DFT results

wurtzite GaN, Ga monovacancy complexed with a substitutional O impurity at the N site, charge +1, spin 3/2, about Cs symmetry, nucleus: Ga with 4 N at 1.93 to 1.94 Å, 1.93 Å from the atom with the most spin, mean of 2 alike, the higher in isotropic coupling's size of 2 such
functional: r2SCAN on HSE06 geometries
remark: a state with opposed spins is lower; the ground state is unsure
C_Q(⁶⁹Ga): 10.6 MHz
spin-up minus spin-down electron count in the atom's Voronoi cell: -0.006 electrons